formula & system & method & lattice energy in HSE06+TS [kJ/mol] \\
\hline
alpha-CF$_4$ & scheme: MBD, parts: molecules & HSE06+TS & 18.8 \\